ramsdellite titanium dioxide, uniaxial strain ε = +1.5% along [010] by r2SCAN -> mean electron mass 2.69 electron masses [experiment: unstrained TiO2 (anatase, I41/amd): electron mass = 1 m_e (smallest effective mass, slightly oxygen-deficient)]
GaIn5P4Sb2 in Pmm2 by r2SCAN (remark: doubtful: the gap is so narrow that the bands may be inverted) -> mean electron mass 0.03 electron masses
C9H9ClO3 in P21, at 0.5 gigapascals by r2SCAN (remark: doubtful) -> mean electron mass 5.82 electron masses
Rb2Sn2AsBi in P3m1 by TASK -> mean electron mass 0.28 electron masses
NbSe2Cl2, sheet, +2% uniaxial strain in its plane, at right angles to a shortest lattice vector by HLE17 -> mean electron mass 1.49 electron masses
21R-SiC in R3m, at 4 GPa by GFN1-xTB (tight binding) -> mean electron mass 0.58 electron masses [experiment: SiC (alpha, wurtzite, P63mc) at ambient pressure: electron mass = 0.6 m_e (300 K)]
NbY3O7 in Cmcm by HSE06 (remark: doubtful) -> mean electron mass 1.83 electron masses
C22F14 (perfluoropentacene) in P21/c, -3% (010) biaxial strain, out-of-plane dimension fixed by HSE12 -> mean electron mass 2.09 electron masses
VNbCu2O6 in R3, uniaxial strain ε = -3% along [0001] by r2SCAN (remark: doubtful) -> mean electron mass 2.94 electron masses
SiO2 (silica) in Cc, +1.5% isotropic strain within the (001) plane by HSE06 -> mean electron mass 0.58 electron masses [experiment: SiO2 (amorphous): electron mass = 0.5 m_e (film, tunnelling effective mass, thermally grown thin oxide, Fowler-Nordheim tunnelling)]
WSnO5 in C2, uniaxial strain ε = +3% along [010] by LDA -> mean electron mass 1.28 electron masses
Ga2BaB2O7 in Cmcm by PBEsol -> mean electron mass 0.42 electron masses